CaHgNaSb (space group F-43m) by r²SCAN+rVV10 shifted to the HSE06 gap => refractive index at long wavelengths 4.74, electronic permittivity 22.5, refractive index at 589 nm 3.67, onset of direct absorption at 1 per μm 0.90 eV, calculated onset above band gap 0.23 eV, onset of direct absorption at 10 per μm 1.18 eV
Na3PmTb2Te6 (space group C2/m) by r²SCAN+rVV10 => hole mass (along a) 0.39 m_e, hole mass (along b) 0.39 m_e, hole mass (normal to the ab plane) 2.2 m_e
Al2O3 (aluminum oxide) (space group Cmc2_1) by r²SCAN shifted to the HSE06 gap => refractive index at long wavelengths 1.53, electronic permittivity 2.35, refractive index at 589 nm 1.54, birefringence at long wavelengths 0.015, birefringence at 589 nm 0.015, Abbe number 68; vs measured: Al2O3 (R-3c): electronic permittivity = 3.1 (single crystal, 300 K); Al2O3 (sapphire, R-3c): refractive index = 1.762 (mean index), size of the birefringence = 0.008 (single crystal, at 1053 nm)
KTmTe2 (space group R-3m) by r²SCAN+rVV10 => electron mass (in the ab plane) 0.40 m_e, electron mass (along c) 0.74 m_e